Relaxed structures from a DFT study of hexafluorobutadiene adsorbed on bare MgO(100)

They can include metastable forms and reference structures, such as a clean host or a free molecule. Learned potentials proposed many of the starting structures, and made any amorphous part.

A slab (C4F6Mg48O48), relaxed in r2SCAN+rVV10 with the first 32 atoms held:
106
Lattice="11.8655 0 0 0 11.8655 0 0 0 25" pbc="T T F"
O 1.464 1.476 5
O 4.431 1.476 5
O 7.397 1.476 5
O 10.364 1.476 5
Mg 2.948 2.96 5.04
Mg 5.915 2.96 5.04
Mg 8.881 2.96 5.04
Mg 11.847 2.96 5.04
O 1.464 4.442 5
O 4.431 4.442 5
O 7.397 4.442 5
O 10.364 4.442 5
Mg 2.948 5.926 5.04
Mg 5.915 5.926 5.04
Mg 8.881 5.926 5.04
Mg 11.847 5.926 5.04
O 1.464 7.408 5
O 4.431 7.408 5
O 7.397 7.408 5
O 10.364 7.408 5
Mg 2.948 8.892 5.04
Mg 5.915 8.892 5.04
Mg 8.881 8.892 5.04
Mg 11.847 8.892 5.04
O 1.464 10.375 5
O 4.431 10.375 5
O 7.397 10.375 5
O 10.364 10.375 5
Mg 2.948 11.859 5.04
Mg 5.915 11.859 5.04
Mg 8.881 11.859 5.04
Mg 11.847 11.859 5.04
Mg 1.459 1.473 7.047
Mg 4.435 1.48 7.135
Mg 7.401 1.476 7.108
Mg 10.372 1.47 7.138
O 5.912 2.964 7.112
O 8.878 2.966 7.107
Mg 1.459 4.436 7.147
Mg 7.398 4.446 7.115
Mg 10.357 4.447 7.12
Mg 4.437 4.45 7.117
O 2.948 5.922 7.119
O 5.915 5.928 7.114
O 8.877 5.93 7.112
O 11.844 5.925 7.116
Mg 1.462 7.41 7.114
Mg 4.433 7.407 7.118
Mg 7.399 7.409 7.114
Mg 10.359 7.411 7.119
O 2.948 8.895 7.117
O 5.917 8.886 7.111
O 8.879 8.89 7.115
O 11.844 8.895 7.118
Mg 1.449 10.385 7.149
Mg 4.444 10.36 7.107
Mg 7.401 10.37 7.114
Mg 10.366 10.38 7.13
O 5.913 11.854 7.111
O 8.877 11.851 7.107
O 0.006 0.015 7.162
O 2.933 0.011 7.151
O 0.006 2.939 7.167
O 2.93 2.94 7.16
O 4.454 1.474 9.212
O 7.396 1.476 9.222
O 10.328 1.472 9.167
Mg 5.936 2.956 9.195
Mg 8.861 2.956 9.191
O 1.458 4.446 9.231
O 7.394 4.442 9.228
O 4.457 4.471 9.233
O 10.328 4.476 9.221
Mg 2.943 5.944 9.202
Mg 5.92 5.931 9.2
Mg 8.873 5.931 9.199
Mg 11.842 5.944 9.201
O 1.463 7.411 9.23
O 4.429 7.407 9.232
O 7.396 7.408 9.234
O 10.363 7.41 9.232
Mg 2.945 8.872 9.199
Mg 5.922 8.884 9.196
Mg 8.874 8.887 9.204
Mg 11.844 8.883 9.202
O 4.465 10.34 9.218
O 10.33 10.348 9.24
O 1.461 10.377 9.231
O 7.395 10.375 9.227
Mg 3.069 11.743 9.215
Mg 5.939 11.859 9.192
Mg 8.859 11.861 9.188
Mg 3.05 3.064 9.277
Mg 11.724 3.054 9.316
Mg 11.715 11.787 9.419
O 1.596 1.503 9.535
C 1.672 1.364 10.877
F 2.546 0.306 11.201
F 2.431 2.498 11.334
F 11.615 2.485 11.31
C 0.369 1.113 11.495
F 10.812 10.743 12.621
C 0.309 0.776 12.881
C 11.509 11.586 13.354
F 0.952 1.531 13.827
F 11.477 11.241 14.618

A slab (C4F6Mg48O48), relaxed in r2SCAN+rVV10 with the first 32 atoms held:
106
Lattice="11.8655 0 0 0 11.8655 0 0 0 25" pbc="T T F"
O 1.464 1.476 5
O 4.431 1.476 5
O 7.397 1.476 5
O 10.364 1.476 5
Mg 2.948 2.96 5.04
Mg 5.915 2.96 5.04
Mg 8.881 2.96 5.04
Mg 11.847 2.96 5.04
O 1.464 4.442 5
O 4.431 4.442 5
O 7.397 4.442 5
O 10.364 4.442 5
Mg 2.948 5.926 5.04
Mg 5.915 5.926 5.04
Mg 8.881 5.926 5.04
Mg 11.847 5.926 5.04
O 1.464 7.408 5
O 4.431 7.408 5
O 7.397 7.408 5
O 10.364 7.408 5
Mg 2.948 8.892 5.04
Mg 5.915 8.892 5.04
Mg 8.881 8.892 5.04
Mg 11.847 8.892 5.04
O 1.464 10.375 5
O 4.431 10.375 5
O 7.397 10.375 5
O 10.364 10.375 5
Mg 2.948 11.859 5.04
Mg 5.915 11.859 5.04
Mg 8.881 11.859 5.04
Mg 11.847 11.859 5.04
Mg 1.476 10.363 7.011
Mg 1.468 1.476 7.14
Mg 4.442 1.484 7.117
Mg 7.395 1.479 7.118
Mg 10.35 1.49 7.112
O 2.952 2.953 7.113
O 5.917 2.959 7.114
O 8.877 2.962 7.111
O 11.845 2.954 7.114
Mg 1.468 4.448 7.112
Mg 4.435 4.448 7.117
Mg 7.396 4.445 7.112
Mg 10.361 4.446 7.116
O 2.949 5.922 7.113
O 5.923 5.918 7.107
O 8.88 5.923 7.113
O 11.842 5.926 7.111
Mg 4.426 7.412 7.131
Mg 7.393 7.405 7.119
Mg 10.36 7.401 7.122
O 5.915 8.893 7.116
O 8.886 8.891 7.116
Mg 7.392 10.372 7.114
Mg 10.366 10.369 7.146
O 5.91 11.862 7.116
O 8.885 11.86 7.117
Mg 1.48 7.422 7.155
O 0.006 8.925 7.173
O 2.92 8.921 7.154
Mg 4.416 10.358 7.158
O 0.006 11.831 7.166
O 2.918 11.833 7.168
Mg 11.723 0.11 9.248
O 1.474 1.471 9.212
O 4.458 1.505 9.235
O 7.396 1.476 9.232
O 10.328 1.512 9.219
Mg 2.951 2.981 9.194
Mg 5.92 2.968 9.201
Mg 8.871 2.97 9.197
Mg 11.849 2.983 9.195
O 1.465 4.436 9.226
O 4.432 4.435 9.228
O 7.4 4.441 9.232
O 10.365 4.443 9.229
Mg 2.952 5.918 9.209
Mg 5.921 5.919 9.196
Mg 8.875 5.921 9.2
Mg 11.853 5.908 9.196
O 1.447 7.393 9.197
O 4.484 7.358 9.19
O 7.405 7.408 9.229
O 10.336 7.382 9.231
Mg 5.921 8.884 9.21
Mg 8.862 8.888 9.2
O 4.427 10.396 9.222
O 7.398 10.374 9.229
O 10.366 10.372 9.234
Mg 5.931 11.854 9.2
Mg 8.854 11.858 9.2
Mg 3.063 0.088 9.271
Mg 11.766 8.776 9.302
Mg 3.078 8.746 9.515
O 1.374 10.421 9.83
C 1.337 10.747 11.109
F 0.279 11.733 11.28
F 2.941 8.76 11.362
F 0.207 8.738 11.521
F 2.451 11.459 11.471
C 0.997 9.689 12.126
C 1.106 9.768 13.41
C 1.484 9.854 14.646
F 2.582 9.331 15.149
F 0.814 10.461 15.606

A slab (C4F6Mg48O48), relaxed in r2SCAN+rVV10 with the first 32 atoms held:
106
Lattice="11.8655 0 0 0 11.8655 0 0 0 25" pbc="T T F"
O 1.464 1.476 5
O 4.431 1.476 5
O 7.397 1.476 5
O 10.364 1.476 5
Mg 2.948 2.96 5.04
Mg 5.915 2.96 5.04
Mg 8.881 2.96 5.04
Mg 11.847 2.96 5.04
O 1.464 4.442 5
O 4.431 4.442 5
O 7.397 4.442 5
O 10.364 4.442 5
Mg 2.948 5.926 5.04
Mg 5.915 5.926 5.04
Mg 8.881 5.926 5.04
Mg 11.847 5.926 5.04
O 1.464 7.408 5
O 4.431 7.408 5
O 7.397 7.408 5
O 10.364 7.408 5
Mg 2.948 8.892 5.04
Mg 5.915 8.892 5.04
Mg 8.881 8.892 5.04
Mg 11.847 8.892 5.04
O 1.464 10.375 5
O 4.431 10.375 5
O 7.397 10.375 5
O 10.364 10.375 5
Mg 2.948 11.859 5.04
Mg 5.915 11.859 5.04
Mg 8.881 11.859 5.04
Mg 11.847 11.859 5.04
Mg 1.47 1.479 7.044
Mg 4.425 1.482 7.136
Mg 7.394 1.476 7.109
Mg 10.36 1.472 7.136
O 5.918 2.967 7.108
O 8.883 2.964 7.111
Mg 1.48 4.433 7.149
Mg 4.43 4.438 7.13
Mg 7.393 4.447 7.115
Mg 10.35 4.457 7.107
O 2.951 5.923 7.118
O 5.915 5.927 7.116
O 8.878 5.931 7.111
O 11.847 5.922 7.117
Mg 1.467 7.407 7.114
Mg 4.436 7.406 7.119
Mg 7.396 7.409 7.114
Mg 10.362 7.411 7.119
O 2.95 8.893 7.116
O 5.919 8.887 7.112
O 8.881 8.89 7.114
O 11.846 8.895 7.119
Mg 1.47 10.381 7.147
Mg 4.439 10.37 7.119
Mg 7.397 10.371 7.115
Mg 10.358 10.368 7.118
O 5.917 11.852 7.107
O 8.883 11.854 7.112
O 0 0.013 7.161
O 2.923 0.013 7.166
O 2.923 2.936 7.162
O 11.862 2.941 7.151
O 4.465 1.48 9.165
O 7.399 1.476 9.222
O 10.341 1.479 9.212
Mg 5.935 2.957 9.193
Mg 8.855 2.959 9.194
Mg 11.726 3.074 9.214
O 1.468 4.439 9.23
O 7.4 4.443 9.227
O 4.463 4.469 9.24
O 10.33 4.478 9.219
Mg 2.951 5.934 9.202
Mg 5.92 5.93 9.205
Mg 8.872 5.934 9.197
Mg 11.85 5.945 9.199
O 1.466 7.407 9.23
O 4.432 7.407 9.231
O 7.399 7.409 9.234
O 10.366 7.41 9.232
Mg 2.953 8.874 9.2
Mg 5.922 8.886 9.199
Mg 8.875 8.887 9.201
Mg 11.852 8.873 9.201
O 4.467 10.341 9.22
O 10.338 10.348 9.234
O 1.472 10.372 9.231
O 7.401 10.376 9.228
Mg 5.934 11.862 9.192
Mg 8.859 11.862 9.195
Mg 3.071 11.764 9.312
Mg 11.746 11.756 9.281
Mg 3.078 3.028 9.409
O 1.337 1.454 9.546
C 1.258 1.594 10.89
F 0.386 2.65 11.21
F 0.486 0.448 11.326
F 3.185 0.458 11.306
C 2.559 1.818 11.508
C 2.727 2.249 12.854
F 3.893 2.914 13.126
F 0.731 1.53 13.85
C 1.878 2.171 13.88
F 2.045 2.784 15.032

A slab (C4F6Mg48O48), relaxed in r2SCAN+rVV10 with the first 32 atoms held:
106
Lattice="11.8655 0 0 0 11.8655 0 0 0 25" pbc="T T F"
O 1.464 1.476 5
O 4.431 1.476 5
O 7.397 1.476 5
O 10.364 1.476 5
Mg 2.948 2.96 5.04
Mg 5.915 2.96 5.04
Mg 8.881 2.96 5.04
Mg 11.847 2.96 5.04
O 1.464 4.442 5
O 4.431 4.442 5
O 7.397 4.442 5
O 10.364 4.442 5
Mg 2.948 5.926 5.04
Mg 5.915 5.926 5.04
Mg 8.881 5.926 5.04
Mg 11.847 5.926 5.04
O 1.464 7.408 5
O 4.431 7.408 5
O 7.397 7.408 5
O 10.364 7.408 5
Mg 2.948 8.892 5.04
Mg 5.915 8.892 5.04
Mg 8.881 8.892 5.04
Mg 11.847 8.892 5.04
O 1.464 10.375 5
O 4.431 10.375 5
O 7.397 10.375 5
O 10.364 10.375 5
Mg 2.948 11.859 5.04
Mg 5.915 11.859 5.04
Mg 8.881 11.859 5.04
Mg 11.847 11.859 5.04
Mg 1.466 1.478 7.117
Mg 4.432 1.476 7.12
Mg 7.399 1.475 7.123
Mg 10.361 1.475 7.121
O 2.948 2.959 7.121
O 5.914 2.96 7.121
O 8.881 2.96 7.122
O 11.848 2.96 7.121
Mg 1.464 4.443 7.121
Mg 4.431 4.443 7.121
Mg 7.398 4.442 7.121
Mg 10.364 4.443 7.121
O 2.948 5.925 7.121
O 5.915 5.926 7.121
O 8.88 5.926 7.121
O 11.847 5.925 7.122
Mg 1.463 7.41 7.123
Mg 4.431 7.409 7.12
Mg 7.396 7.407 7.118
Mg 10.367 7.41 7.122
O 2.949 8.892 7.12
O 5.914 8.891 7.12
O 8.878 8.89 7.114
O 11.848 8.891 7.123
Mg 1.465 10.372 7.119
Mg 4.431 10.375 7.12
Mg 7.397 10.379 7.12
Mg 10.364 10.375 7.119
O 2.948 11.86 7.12
O 5.913 11.859 7.121
O 8.879 11.859 7.123
O 11.849 11.86 7.114
O 1.464 1.475 9.246
O 4.43 1.476 9.242
O 7.395 1.478 9.242
O 10.37 1.475 9.24
Mg 2.948 2.96 9.201
Mg 5.915 2.959 9.201
Mg 8.881 2.958 9.202
Mg 11.847 2.959 9.202
O 1.465 4.442 9.243
O 4.431 4.443 9.242
O 7.398 4.443 9.243
O 10.364 4.443 9.245
Mg 2.948 5.926 9.201
Mg 5.914 5.925 9.201
Mg 8.881 5.926 9.202
Mg 11.847 5.927 9.203
O 1.467 7.408 9.242
O 4.432 7.409 9.242
O 7.398 7.41 9.246
O 10.358 7.411 9.242
Mg 2.948 8.893 9.201
Mg 5.913 8.893 9.2
Mg 8.876 8.893 9.174
Mg 11.852 8.892 9.228
O 1.468 10.381 9.236
O 4.431 10.375 9.242
O 7.395 10.37 9.237
O 10.364 10.376 9.221
Mg 2.949 11.858 9.199
Mg 5.914 11.858 9.201
Mg 8.876 11.86 9.227
Mg 11.851 11.858 9.173
F 11.602 9.148 11.637
F 9.155 11.656 11.637
C 10.438 9.687 12.078
C 10.328 11.127 12.068
F 11.184 1.413 12.399
F 9.581 7.544 12.446
C 11.277 0.111 12.466
C 9.493 8.847 12.502
F 8.357 9.252 13.015
F 0.556 11.58 12.967

A slab (C4F6Mg48O48), relaxed in r2SCAN+rVV10 with the first 32 atoms held:
106
Lattice="11.8655 0 0 0 11.8655 0 0 0 25" pbc="T T F"
O 1.464 1.476 5
O 4.431 1.476 5
O 7.397 1.476 5
O 10.364 1.476 5
Mg 2.948 2.96 5.04
Mg 5.915 2.96 5.04
Mg 8.881 2.96 5.04
Mg 11.847 2.96 5.04
O 1.464 4.442 5
O 4.431 4.442 5
O 7.397 4.442 5
O 10.364 4.442 5
Mg 2.948 5.926 5.04
Mg 5.915 5.926 5.04
Mg 8.881 5.926 5.04
Mg 11.847 5.926 5.04
O 1.464 7.408 5
O 4.431 7.408 5
O 7.397 7.408 5
O 10.364 7.408 5
Mg 2.948 8.892 5.04
Mg 5.915 8.892 5.04
Mg 8.881 8.892 5.04
Mg 11.847 8.892 5.04
O 1.464 10.375 5
O 4.431 10.375 5
O 7.397 10.375 5
O 10.364 10.375 5
Mg 2.948 11.859 5.04
Mg 5.915 11.859 5.04
Mg 8.881 11.859 5.04
Mg 11.847 11.859 5.04
Mg 1.464 1.467 7.064
Mg 4.424 1.465 7.134
Mg 7.397 1.476 7.114
Mg 10.373 1.476 7.138
O 11.86 2.95 7.149
O 2.936 2.951 7.134
O 5.913 2.962 7.116
O 8.881 2.959 7.118
Mg 1.459 4.436 7.13
Mg 7.398 4.445 7.117
Mg 10.358 4.447 7.115
Mg 4.442 4.452 7.107
O 2.947 5.919 7.12
O 5.916 5.927 7.114
O 8.877 5.93 7.111
O 11.85 5.922 7.12
Mg 1.465 7.41 7.114
Mg 4.434 7.412 7.118
Mg 7.397 7.411 7.113
Mg 10.361 7.41 7.117
O 2.949 8.888 7.117
O 5.918 8.889 7.113
O 8.879 8.891 7.114
O 11.845 8.889 7.115
Mg 1.471 10.385 7.141
Mg 4.429 10.376 7.125
Mg 7.396 10.373 7.119
Mg 10.362 10.372 7.119
O 5.915 11.86 7.12
O 8.883 11.859 7.119
O 2.936 0.006 7.151
O 11.857 0.006 7.151
F 1.459 1.51 9.184
O 4.413 1.5 9.215
O 7.398 1.477 9.235
O 10.381 1.479 9.228
Mg 3.038 3.039 9.192
Mg 5.928 2.961 9.199
Mg 8.866 2.964 9.198
O 1.476 4.405 9.244
O 7.395 4.444 9.233
O 4.449 4.464 9.228
O 10.335 4.476 9.206
Mg 2.952 5.939 9.2
Mg 5.92 5.933 9.199
Mg 8.874 5.934 9.195
Mg 11.84 5.941 9.2
O 1.464 7.397 9.234
O 4.431 7.404 9.233
O 7.398 7.409 9.233
O 10.364 7.41 9.232
Mg 2.949 8.878 9.2
Mg 5.92 8.888 9.199
Mg 8.876 8.889 9.199
Mg 11.848 8.879 9.197
O 4.466 10.342 9.218
O 1.458 10.372 9.207
O 7.4 10.377 9.233
O 10.339 10.351 9.228
Mg 5.925 11.856 9.205
Mg 8.869 11.857 9.2
Mg 11.75 3.049 9.293
Mg 11.769 11.765 9.29
Mg 3.042 11.75 9.378
F 0.13 0.122 11.375
O 2.88 0.14 11.4
F 11.54 3.189 11.465
C 2.211 1.01 11.958
C 0.851 1.147 12.054
C 0.098 2.247 12.467
F 2.898 2.03 12.57
C 11.605 2.619 13.691
F 11.009 3.752 13.98
F 11.831 1.914 14.768

A slab (C4F6Mg48O48), relaxed in r2SCAN+rVV10 with the first 32 atoms held:
106
Lattice="11.8655 0 0 0 11.8655 0 0 0 25" pbc="T T F"
O 1.464 1.476 5
O 4.431 1.476 5
O 7.397 1.476 5
O 10.364 1.476 5
Mg 2.948 2.96 5.04
Mg 5.915 2.96 5.04
Mg 8.881 2.96 5.04
Mg 11.847 2.96 5.04
O 1.464 4.442 5
O 4.431 4.442 5
O 7.397 4.442 5
O 10.364 4.442 5
Mg 2.948 5.926 5.04
Mg 5.915 5.926 5.04
Mg 8.881 5.926 5.04
Mg 11.847 5.926 5.04
O 1.464 7.408 5
O 4.431 7.408 5
O 7.397 7.408 5
O 10.364 7.408 5
Mg 2.948 8.892 5.04
Mg 5.915 8.892 5.04
Mg 8.881 8.892 5.04
Mg 11.847 8.892 5.04
O 1.464 10.375 5
O 4.431 10.375 5
O 7.397 10.375 5
O 10.364 10.375 5
Mg 2.948 11.859 5.04
Mg 5.915 11.859 5.04
Mg 8.881 11.859 5.04
Mg 11.847 11.859 5.04
Mg 1.461 1.486 7.039
Mg 4.432 1.48 7.13
Mg 7.393 1.483 7.125
Mg 10.372 1.488 7.138
O 2.942 2.949 7.129
O 11.854 2.946 7.142
O 5.915 2.957 7.128
O 8.884 2.957 7.128
Mg 1.457 4.434 7.134
Mg 7.395 4.44 7.129
Mg 10.37 4.436 7.132
Mg 4.443 4.452 7.112
O 2.946 5.932 7.115
O 5.921 5.934 7.111
O 8.883 5.924 7.121
O 11.844 5.927 7.121
Mg 1.466 7.405 7.118
Mg 4.432 7.407 7.121
Mg 7.398 7.406 7.117
Mg 10.361 7.403 7.121
O 2.945 8.899 7.125
O 5.913 8.894 7.118
O 8.879 8.89 7.116
O 11.848 8.896 7.123
Mg 1.466 10.378 7.125
Mg 4.434 10.372 7.115
Mg 7.396 10.374 7.119
Mg 10.353 10.367 7.109
O 2.937 11.862 7.133
O 5.913 11.856 7.121
O 8.883 11.859 7.123
O 11.852 11.861 7.131
F 1.471 1.436 9.06
O 4.393 1.462 9.214
O 7.397 1.472 9.243
O 10.392 1.46 9.244
Mg 8.867 2.962 9.211
Mg 3.046 3.062 9.216
O 1.472 4.427 9.199
O 7.401 4.446 9.241
O 4.452 4.482 9.187
Mg 2.951 5.933 9.216
Mg 5.918 5.93 9.199
Mg 8.877 5.926 9.208
Mg 11.851 5.931 9.204
O 1.464 7.417 9.239
O 4.431 7.417 9.236
O 7.398 7.411 9.236
O 10.364 7.409 9.236
Mg 2.951 8.878 9.205
Mg 5.918 8.887 9.203
Mg 8.873 8.884 9.2
Mg 11.841 8.875 9.202
O 1.456 10.416 9.248
O 4.44 10.362 9.244
O 7.395 10.374 9.236
O 10.346 10.356 9.235
Mg 3.015 11.795 9.243
Mg 11.762 11.784 9.2
Mg 5.923 11.86 9.199
Mg 8.863 11.857 9.205
Mg 5.917 2.969 9.279
O 10.349 4.457 9.255
Mg 11.786 3.034 9.395
O 0.652 2.502 11.359
F 2.158 0.831 11.452
F 5.368 3.013 11.54
C 1.829 2.216 11.551
C 2.958 2.982 11.766
F 2.734 4.331 11.97
C 4.238 2.501 12.176
C 4.51 1.581 13.097
F 5.705 1.066 13.294
F 3.614 1.027 13.876
